DFT results

Q: What does LDA give for potassium strontium cadmium telluride (K2SrCd2Te4) (space group C2/m, No. 12)?
A: The electron band mass is 0.17 m₀.